Calculated properties

compound, space group, theory, lowest ω_opt(Γ) (< 0 if imaginary) [cm⁻¹]
FrNaH₂, No. 129, GGA-PBEsol, 30.50
ScHfCu, No. 129, PET-MAD-S 1.6 (machine-learned potential), 83.26
Mg₃La₄Co₂, No. 10, SevenNet-l3i5 (machine-learned potential), 29.57
Al₈Si, No. 139, PET-OMat-S (machine-learned potential), 121.2